DFT results

* NdCu₄Hg (F-43m, no. 216): DFT (r2SCAN) mass per unit volume 10.41 g/cm³, energy above the lowest-energy combination of other phases 9 meV/atom, density of states at the Fermi level 0.44 per eV per atom
* Ho2CF2 (P-3m1): BSE on r²SCAN carbon K-edge XANES linear dichroic signal 1.70 Mb, BSE depth of the lowest-energy C K-edge XAS peak below the CBM -2.5 eV
* Ta7W (R-3m), (10-11) surface: r²SCAN+rVV10 work function 3.94 eV
* Ni3V2O8 (Cmce): DFT (r2SCAN) rigidity modulus 72 GPa, modulus of elasticity 185 GPa